Task: estimate the PBEsol result for the (101) surface of Zn$_4$AgSr$_5$ [#123] (11.2 Å film).
Answer: E$_{vac}$ − E$_F$ 3.03 eV

Task: estimate the r2SCAN+SOC result for the (100) surface of La$_2$NBi [#129] (11.9 Å film).
Answer: E$_{vac}$ − E$_F$ 2.66 eV